Computed values

Compound & Theory & Result \\
\hline
oxygen on Ru(0001) at +2% strain & RPA (VASP) & adsorption energy ΔE_O at θ = 1/4 ML -2.82 eV \\
oxygen on a monolayer of Al on Pd(111) at +5% strain & PET-MAD (a learned potential) & adsorption energy ΔE_O at θ = 1/4 ML -5.28 eV; adsorption energy of oxygen on increasing the coverage from 1/4 to 1/2 ML -5.90 eV; E$_{ads}$(O) from 1/2 to 1 ML -6.66 eV; O–surface stretching frequency at 1/4 ML 425 cm^-1 \\
oxygen on Be(0001) at -2.8% strain & r2SCAN (our DFT code, free layers: 2, k points: 12, layers: 4) & adsorption energy ΔE_O at θ = 1/4 ML -3.81 eV; adsorption energy of oxygen on increasing the coverage from 1/4 to 1/2 ML -3.37 eV; E$_{ads}$(O) from 1/2 to 1 ML -0.492 eV; O–surface stretching frequency at 1/4 ML 532 cm^-1 \\
adsorbed oxygen on a single-layer Fe skin on Ni(111) (slab strained by +2%) & r2SCAN (our DFT code) & adsorption energy ΔE_O at θ = 1/4 ML -3.48 eV; adsorption energy of oxygen on increasing the coverage from 1/4 to 1/2 ML -2.47 eV; E$_{ads}$(O) from 1/2 to 1 ML -1.44 eV; O–surface stretching frequency at 1/4 ML 507 cm^-1 \\
O-covered Pt–V–Pt(111) surface under a strain of +1% & PET-MAD (a learned potential) & adsorption energy ΔE_O at θ = 1/4 ML -0.953 eV; adsorption energy of oxygen on increasing the coverage from 1/4 to 1/2 ML -0.642 eV; E$_{ads}$(O) from 1/2 to 1 ML 0.644 eV; O–surface stretching frequency at 1/4 ML 366 cm^-1 \\
O/V(110) (ε = +0.5%) & the mean of r2SCAN and BEEF-vdW & adsorption energy ΔE_O at θ = 1/4 ML -5.17 eV; adsorption energy of oxygen on increasing the coverage from 1/4 to 1/2 ML -4.58 eV; E$_{ads}$(O) from 1/2 to 1 ML -3.65 eV; ΔΦ at 1/4 ML -0.15 eV; O–surface stretching frequency at 1/4 ML 506 cm^-1; energy to exchange the top two layers with adsorbed oxygen 0.00 eV atom⁻¹ \\
adsorbed oxygen on a single-layer Pd skin on Ru(0001) (slab strained by +3%) & the mean of r2SCAN and BEEF-vdW & adsorption energy ΔE_O at θ = 1/4 ML -0.826 eV; adsorption energy of oxygen on increasing the coverage from 1/4 to 1/2 ML -0.377 eV; E$_{ads}$(O) from 1/2 to 1 ML 0.831 eV; ΔΦ at 1/4 ML 0.92 eV; O–surface stretching frequency at 1/4 ML 426 cm^-1; energy to exchange the top two layers with adsorbed oxygen -0.032 eV atom⁻¹ \\
oxygen on a monolayer of Tc on Au(111) & the mean of r2SCAN and BEEF-vdW & adsorption energy ΔE_O at θ = 1/4 ML -4.20 eV; adsorption energy of oxygen on increasing the coverage from 1/4 to 1/2 ML -4.23 eV; E$_{ads}$(O) from 1/2 to 1 ML -3.21 eV; O–surface stretching frequency at 1/4 ML 393 cm^-1; energy to exchange the top two layers with adsorbed oxygen 1.4 eV atom⁻¹ \\
O/Al(111) (ε = +5%) & BEEF-vdW (Quantum ESPRESSO) & adsorption energy ΔE_O at θ = 1/4 ML -4.18 eV; adsorption energy of oxygen on increasing the coverage from 1/4 to 1/2 ML -4.73 eV; E$_{ads}$(O) from 1/2 to 1 ML -5.21 eV; ΔΦ at 1/4 ML 0.11 eV; O–surface stretching frequency at 1/4 ML 352 cm^-1 \\
O-covered Nb–Cu–Nb(110) surface under a strain of +1.7% & PET-MAD (a learned potential) & adsorption energy ΔE_O at θ = 1/4 ML -6.73 eV; adsorption energy of oxygen on increasing the coverage from 1/4 to 1/2 ML -5.76 eV; E$_{ads}$(O) from 1/2 to 1 ML -5.16 eV; O–surface stretching frequency at 1/4 ML 474 cm^-1 \\
oxygen on Rh(111) at +1.5% strain & PET-MAD (a learned potential) & adsorption energy ΔE_O at θ = 1/4 ML -3.06 eV; adsorption energy of oxygen on increasing the coverage from 1/4 to 1/2 ML -2.51 eV; E$_{ads}$(O) from 1/2 to 1 ML -1.53 eV; O–surface stretching frequency at 1/4 ML 498 cm^-1 \\
adsorbed oxygen on a single-layer Ru skin on Re(0001) (slab strained by +1.5%) & HSE06 (VASP) & adsorption energy ΔE_O at θ = 1/4 ML -3.07 eV \\
oxygen on Sc(0001) at -2.5% strain & r2SCAN (our DFT code) & adsorption energy ΔE_O at θ = 1/4 ML -6.68 eV; adsorption energy of oxygen on increasing the coverage from 1/4 to 1/2 ML -6.71 eV; E$_{ads}$(O) from 1/2 to 1 ML -6.76 eV; ΔΦ at 1/4 ML -0.02 eV \\
adsorbed oxygen on a single-layer Li skin on Ir(111) (slab strained by +9%) & PET-MAD (a learned potential) & adsorption energy ΔE_O at θ = 1/4 ML -4.68 eV; adsorption energy of oxygen on increasing the coverage from 1/4 to 1/2 ML -4.27 eV; E$_{ads}$(O) from 1/2 to 1 ML -4.17 eV; O–surface stretching frequency at 1/4 ML 358 cm^-1 \\
O-covered Mg–Au–Mg(0001) surface under a strain of +0.8% & PET-MAD (a learned potential) & adsorption energy ΔE_O at θ = 1/4 ML -5.49 eV; adsorption energy of oxygen on increasing the coverage from 1/4 to 1/2 ML -5.66 eV; E$_{ads}$(O) from 1/2 to 1 ML -5.59 eV; O–surface stretching frequency at 1/4 ML 283 cm^-1 \\
monolayer Rh/Re(0001) surface with adsorbed oxygen & PET-MAD (a learned potential) & adsorption energy ΔE_O at θ = 1/4 ML -2.68 eV; adsorption energy of oxygen on increasing the coverage from 1/4 to 1/2 ML -2.13 eV; E$_{ads}$(O) from 1/2 to 1 ML -1.08 eV; O–surface stretching frequency at 1/4 ML 441 cm^-1 \\